Computed values

* Ga$_{2}$STe$_{2}$ (space group Imm2): r2SCAN meta-GGA θ$_{D}$ from elastic constants 209.6 K
* MoMgZn$_{2}$ (space group P4/mmm): GGA-PBEsol θ$_{D}$ from elastic constants 284.2 K
* KLaSSe (space group R3m): GGA-PBEsol θ$_{D}$ from elastic constants 249.9 K
* ZnAl$_{2}$SnN$_{4}$ (space group I$\bar{4}$): GGA-PBEsol θ$_{D}$ from elastic constants 612.4 K
* Hf$_{2}$TiSnC$_{4}$ (space group P3m1): GGA-PBEsol θ$_{D}$ from elastic constants 333.7 K
* Sr$_{3}$ZnN$_{2}$O (space group P4/mmm): GGA-PBEsol θ$_{D}$ from elastic constants 377.3 K
* ordered Al$_{0.5}$Ga$_{0.5}$SbO$_{4}$ (space group P2): SevenNet-l3i5 (machine-learned potential) θ$_{D}$ from elastic constants 611.3 K
* SmYO$_{2}$Br$_{2}$ (space group Imma): SevenNet-0 (machine-learned potential) (remark: doubtful: it relaxed to a cell whose proportions differ from the given one's by over 8%) θ$_{D}$ from elastic constants 197.9 K